1. tetragonal AlB₃N₄ (space group #115), uniaxial [110] strain of -1.5%: DFT (r2SCAN) strain energy Es 2.510 meV per atom, applied uniaxial stress (σ > 0 for tension) -7.315 GPa
2. beta-NaS, biaxially strained by +2% in the (0001) plane: DFT (PBEsol) strain energy Es 3.116 meV per atom, mean in-plane normal stress in the tension-positive convention 1.397 GPa
3. orthorhombic Rb₂S₂Te (space group #36), biaxially strained by +3% in the (001) plane: PET-OMAD-S+D3(BJ) (machine-learned potential) strain energy Es 7.762 meV per atom, mean in-plane normal stress in the tension-positive convention 1.364 GPa
4. hexagonal F₂IK (space group #194), biaxially strained by -3% in the (101̄0) plane: DFT (r2SCAN) strain energy Es 4.577 meV per atom, mean in-plane normal stress in the tension-positive convention -0.990 GPa